Al$_6$Pt$_3$Pd$_5$La$_2$ [Pm, No. 6] | r²SCAN | average distance from Pt to its 4 nearest neighbors 2.620 Å | average distance from Pd to its 4 nearest neighbors 2.559 Å